Computed values

Task: estimate the LDA result for the (110) surface of Sc4AlN5 [I4/mmm] (4.5 Å film).
Answer: ionization potential 3.61 eV

Q: What does HSE06 give for the (10-11) scandium sesquioxide surface [P-3m1, trigonal] (thickness t = 10.3 Å)?
A: The ionization potential is 3.10 eV.

Task: estimate the LDA result for the (11-20) surface of InGa2Al2As5 [R3m] (8.1 Å film).
Answer: ionization potential 5.17 eV

Q: What does HSE06@PBE give for the (001) surface of AlPO4 [P21] (9.0 Å film)?
A: The ionization potential is 9.21 eV.